At the r²SCANh level, HfO2 [P21/c] shows a net magnetic moment μ of 0.0 Bohr magnetons per atom.